2H-MoS₂, Ge on the S site (GeS)
functional: r2SCAN+rVV10
nearest-neighbour distance dNN of Ge (neighbour: Mo), charge 0: 2.57 Å
off-centre displacement of the Ge atom at charge 0: 0.35 Å
nearest-neighbour distance dNN of Ge (neighbour: Mo), charge -1: 2.54 Å
off-centre displacement of the Ge atom at charge -1: 0.22 Å